Calculated properties

r2SCAN ΔSCF on r2SCAN+rVV10 geometries run on bare (110) face of RuAl, C atom (bonded to H and 2 C; one of 2 alike) of intact adsorbed Pt(MeCp)Me3, coverage 1.00 per nm² (remark: its lab check passed, but had no case like this; partly dissociated, with a bond stretched by over 18%; at best metastable, as a reacted form is lower) finished: C 1s XPS peak position on a Fermi-referenced binding-energy scale calibrated with one measured line = 283.56 eV
r2SCAN+rVV10 run on free-standing HfO2 slab (parent phase: polar orthorhombic Pca21, orientation: (110), cation layers: 5), polar axis c, bare (remark: not checked against measurements; the k-mesh can miss a band edge) finished: electron affinity (EA) from the bulk conduction band minimum, higher-vacuum-level face = 1.33 eV, electron affinity from the bulk CBM at the surface with the lower vacuum level = 1.24 eV
ωB97M-V//ωB97X-D3(BJ) run on gas-phase dissociation Mo(NtBu)Cl⁻ → Mo(NtBu)⁻ + Cl (remark: not checked against measurements) finished: energy of dissociation at 0 K = 5.59 eV
r2SCAN+rVV10 run on initially bare GaN(10-10), after adsorbing 2.0 HCl per nm², 0.99 nm² cell (remark: from a provisional projection) finished: ⟨ICOHP⟩ of intact Ga–N back bonds, before modification, surface Ga sites taking up 1 added Cl = -6.69 eV, final-state average ICOHP of the unbroken back bonds to N of surface Ga atoms having 1 added Cl neighbors = -5.56 eV
transition-state theory on rev-vdW-DF2//r2SCAN+rVV10 run on W(110) (clean surface), reaction [C7H7N]H* + HfCl4 → [C7H7N]HfCl3* + HCl at a full inhibitor layer of p-toluidine (bound by toluidine → C7H8N* + ½ H2; 2.0 per nm²), 1.48 nm² cell, gas at 10 Pa (remark: not checked against measurements; with estimated vibrations) finished: log10 of the site-normalized net reaction rate in s⁻¹ at 150 °C, with competing channels neglected = -8.3, log10 of the site-normalized net reaction rate in s⁻¹ at 250 °C, with competing channels neglected = -6.9, log10 of the site-normalized net reaction rate in s⁻¹ at 350 °C, with competing channels neglected = -6.0
HSE06-D3(BJ)//r2SCAN+rVV10 run on amorphous Al2O3 film surface with an areal OH density of 7.2/nm², MoO2Cl2 adsorbed on a full inhibitor layer of iodoethane (bound by EtI + H* → C2H5* + HI; 4.5 per nm²), less one molecule per cell,, 1.11 nm² cell (remark: not checked against measurements; one patch of a glass that a learned potential made; the slab has a lower form) finished: energy change on adsorption of the intact molecule (negative if bound) = -1.22 eV
LAK on r2SCAN+rVV10 geometries run on Nb-doped 2H-MoSe2 (P63/mmc) with 2% of Mo sites substituted (3.2×10²⁰ cm⁻³), bulk layered crystal, periodic array of neutral dopants, at the undoped r2SCAN+rVV10 lattice, no spin-orbit coupling (remark: the same calculation in HSE06 missed its lab check) finished: calculated host band gap change from the same number of free holes alone (jellium countercharge, no dopant atoms) = 0.001 eV, m*_opt (undoped host + jellium, same hole concentration) = 0.945 mₑ, bare plasma energy of the undoped host with the same number of holes in jellium = 0.686 eV
r2SCAN on r2SCAN+rVV10 geometries run on amorphous phase of Si3N4, reaction Si-N + H2S → Si-SH + H-N of one molecule with one Si-N bond, mean over 3 typical bonds (remark: barely checked against measurements; a learned potential made the glass; probably about 0.2 eV too low, to judge by coupled cluster on molecules; many such bonds gave no path; at some sites the attacked bond doesn't fully break; at some sites the search may have missed a lower form; at some sites a higher saddle may lie on the way) finished: saddle-point energy (isolated molecule + pristine glass taken as zero) = 5.16 eV
optB88-vdW//rev-vdW-DF2 run on CH3C(CH2)OH* + O* → CH3C(CH)OH* + OH* step on the (0001) surface of Ru (remark: not checked against measurements) finished: surface reaction energy ΔE, each adsorbate in its own cell = 0.35 eV
binary-encounter-Bethe (BEB) theory on Hartree-Fock orbitals with an ωB97M-V threshold run on gaseous BMe2(StBu), name: (tert-butanethiolato)dimethylborane (remark: not checked against measurements) finished: total cross section for ionization by electron impact at 10 eV = 0.177 Å², total cross section for ionization by electron impact at 12 eV = 0.779 Å², total cross section for ionization by electron impact at 15 eV = 2.52 Å², total cross section for ionization by electron impact at 20 eV = 7.45 Å², total cross section for ionization by electron impact at 30 eV = 14.6 Å², total cross section for ionization by electron impact at 50 eV = 20.5 Å²
PBEsol (partly with r2SCAN force constants) + T-matrix and Boltzmann transport run on zinc-blende aluminium antimonide, interstitial nickel atom, neutral, 1e20 defects/cm³ (remark: the same calculation in r2SCAN missed its lab check) finished: lattice thermal conductivity (T = 300 K, boundary mean free path Λb = 20 nm) = 3.62 W/(m·K), lattice thermal conductivity (T = 300 K, boundary mean free path Λb = 100 nm) = 7.10 W/(m·K), lattice thermal conductivity (T = 300 K, boundary mean free path Λb = 1000 nm) = 13.6 W/(m·K)
DFT-r2SCAN run on wurtzite aluminium nitride (P63mc, #186), substitutional oxygen impurity at the nitrogen site neighboring a substitutional oxygen impurity at the nitrogen site, charge -2 (remark: leaves out electrons in basins with no nucleus) finished: q_Bader(Al) for one atom 4.4 Å from the defect center = 2.40 e, q_Bader(N) for one atom 4.4 Å from the defect center = -2.42 e, q_Bader(N) for one atom 4.5 Å from the defect center = -2.42 e, q_Bader(N) for one atom 4.6 Å from the defect center = -2.40 e
DFT-r2SCAN run on low-density a-InGaZnO4 (ρ = 4.75 g/cm³), In atom (bonded to 6 O; 3.83 Å from the defect) at an O vacancy (charge 0; the missing O was bonded to 2 Ga and 1 Zn; nearest metals Zn at 1.3 Å, Ga at 1.6 Å, Ga at 1.7 Å, Ga at 3.5 Å and In at 3.8 Å) (remark: not checked against measurements; a learned potential made the glass; with the core hole its sign may differ) finished: initial-state contribution to the In 1s binding energy shift from the average over In atoms in the defect-free film = -0.08 eV, In 1s binding energy shift without final-state effects, relative to the same atom in the absence of the defect = 0.05 eV
HSE06 on r2SCAN+rVV10 geometries run on polar orthorhombic (Pca21) Hf0.5Zr0.5O2 with Zn on 3.12% of the cation sites and compensating vacancies on 1.56% of the O sites, stress-free, one quasi-random Zr16Hf15ZnO63 cell, lowest unconstrained path found for polarization reversal in 32 formula units finished: calculated E_gap (at the transition state) = 5.54 eV
LC-ωPBE-D3(BJ)/SMD//B3LYP-D4 run on the aqueous cleavage of the Si-Ge bond of Si(GeH3)(OH)2-GeH3 (a cluster model of SiGe) by water (helped by NH3), 3 further explicit waters, etchant at 1 mol/L, an alternative to the lowest path found, associative path (remark: this method missed its lab check; ωB97M-V's barriers for Ge and SiGe are far above those from measured etch rates) finished: free energy of activation ΔG_act (25 °C, max. rise from reactants or any prior minimum) = 60.4 kJ/mol
PBEsol (partly with r2SCAN force constants) + T-matrix and Boltzmann transport run on cubic magnesium monoxide (MgO) (Fm-3m, #225), interstitial carbon atom, neutral, 2 unpaired electrons, 1e20 defects/cm³ (remark: the same calculation in r2SCAN missed its lab check; leaves out scattering by the defect's spin or reorientation) finished: κL reduction at 300 K = 29 %, additional thermal resistivity at 300 K = 7.4 m K/kW
DFT-r2SCAN run on amorphous multicomponent oxide with In, Ga and Zn cations in a mole ratio of 5:1:3, In atom (with a share of the trapped electrons; neighbours O at 2.15, 2.18, 2.18 and 2.23 Å; nearest metal Ga at 2.99 Å; 2.12 Å from the defect) at an O vacancy (charge 0; the missing O was bonded to 2 In, 1 Ga and 1 Zn; nearest metals Ga at 1.8 Å, In at 2.1 Å, In at 2.1 Å, Zn at 2.5 Å and Ga at 3.5 Å) (remark: such values missed their lab check, which had only other elements; a learned potential made the glass) finished: QCC C_Q for In-115 = 231 MHz, EFG tensor asymmetry = 0.34
HSE06 on r2SCAN geometries run on amorphous multicomponent oxide with In, Ga and Zn cations in a mole ratio of 1:3:6, O atom (bonded to 2 Ga and 1 Zn at 1.79 to 2.12 Å), defect-free, quenched sample 3 (remark: such values missed their lab check; a learned potential made the glass) finished: oxygen-17 quadrupolar coupling C_Q = -5.06 MHz
HSE06 (partly with r2SCAN force constants) + T-matrix and Boltzmann transport run on zinc-blende boron monophosphide (F-43m, #216), substitutional arsenic impurity at the boron site, charge +2, no free-carrier scattering, 1e20 defects/cm³ (remark: the same calculation in r2SCAN missed its lab check on dopants that give free carriers; from a small supercell, whose images affect the defect strongly) finished: lattice thermal conductivity (T = 300 K, boundary mean free path Λb = 20 nm) = 27.7 W/(m·K), lattice thermal conductivity (T = 300 K, boundary mean free path Λb = 100 nm) = 61.7 W/(m·K), lattice thermal conductivity (T = 300 K, boundary mean free path Λb = 1000 nm) = 104 W/(m·K)
HSE06-D3(BJ)//r2SCAN+rVV10 run on amorphous AlF3, reaction AlH2* + F* + SiH4(g) → AlH3* + SiH3F(g) at a top Al atom (originally bonded to 5 F), 1.39 nm² cell (remark: not checked against measurements; a state may be metastable; one site of one small amorphous model) finished: energy of reaction for ligand uptake = 1.09 eV
DFT-r2SCAN run on amorphous Ga2O3, Ga atom (bonded to 4 O; to 5 O without the defect; 2.38 Å from the defect) at an O vacancy (charge +2; the missing O was bonded to 3 Ga; nearest metals Ga at 2.4 Å, Ga at 2.4 Å, Ga at 3.0 Å, Ga at 3.2 Å and Ga at 3.5 Å) (remark: not checked against measurements; a learned potential made the glass; includes a lasting rearrangement of the glass; without the cell's charged background, about 0.2 eV higher per unit of positive charge; with the core hole its sign may differ) finished: initial-state contribution to the Ga 1s binding energy shift from the average over Ga atoms in the defect-free film = 0.49 eV, Ga 1s binding energy shift without final-state effects, relative to the same atom in the absence of the defect = 0.17 eV
harmonic transition-state theory on optB88-vdW//rev-vdW-DF2 run on the reaction SiClCH3* → SiCH3* + Cl* on Si-terminated C54-TiSi2(111) (remark: the same calculation in rev-vdW-DF2 missed its lab check on barriers) finished: log10 of the forward rate coefficient in s⁻¹ at 200 °C = 8.1, log10 of the forward rate coefficient in s⁻¹ at 300 °C = 8.9, log10 of the forward rate coefficient in s⁻¹ at 400 °C = 9.5, log10 of the backward rate constant in site⁻¹ s⁻¹ at 300 °C and unit coverages = 10.5
r2SCAN+rVV10 run on single adatom of Ru on the Ir(111) substrate capped with one pseudomorphic Cu layer (remark: not checked against measurements; the adatom is metastable, as it's lower once it enters or rearranges the surface; it may sink or react before it hops; it's partly embedded in the top layer; the added element's arrangement is assumed) finished: lowest hopping diffusion barrier = 0.298 eV, exchange-mechanism migration barrier of the adatom at the surface = 0.240 eV
r2SCAN+rVV10 run on amorphous SiO2 film surface with an areal OH density of 4.1/nm², dichlorodimethylsilane adsorbed, 1.45 nm² cell (remark: not checked against measurements; one patch of a glass that a learned potential made; the slab has a lower form) finished: energy change on adsorption of the intact molecule (negative if bound) = -0.78 eV